Calculated properties

Q: What does PW91 give for S phase (MgCuAl$_2$)?
A: The DOS within ~0.2 eV of E$_F$ is 0.275 states/eV per atom.